Simulation summary

Hg3Zn3Se3Te2S (space group P31m), neutral Hg-on-Zn antisite, 36-atom cell, from the pure elements / MACE-MPA-0 (machine-learned potential) / formation energy: 0.90 eV
orthorhombic SiS2, neutral point defect S_Si, 36-atom supercell, S-rich conditions / r2SCAN+D3(BJ) / formation energy: 1.87 eV
NaCl-type CdS, neutral point defect Va_S, 32-atom supercell, Cd-rich conditions / MACE-MPA-0+D3(BJ) (machine-learned potential) / formation energy: 1.03 eV
GaAl7As4Sb4 (space group No. 1), neutral point defect As_Sb (site 2 of 4), 32 atoms per supercell, pure elements as reference / GGA-PBEsol (remark: doubtful: it relaxed to a cell whose proportions differ from the given one's by over 8%) / formation energy: -0.62 eV
ZnAl2O4 spinel (space group Fd-3m), neutral O interstitial, 28-atom cell, from the pure elements / MACE-MPA-0 (machine-learned potential) / formation energy: 2.77 eV
ordered W0.6Mo0.4N (space group No. 8), neutral point defect B_i, 30 atoms per supercell, pure elements as reference / PET-MAD-S 1.6 (machine-learned potential) / formation energy: 3.07 eV
NbZrO4 (space group P-4m2), neutral O vacancy (4-fold site), under -2.4% of biaxial strain in the (001) plane, 24-atom cell, from the pure elements / MACE-MPA-0 (machine-learned potential) / formation energy: 4.30 eV
W3Ag (space group No. 10), neutral point defect Va_W (site 2 of 2), 24-atom supercell, Ag-rich conditions / GGA-PBEsol (remark: doubtful: it includes the strain energy of another functional's geometry) / formation energy: 3.24 eV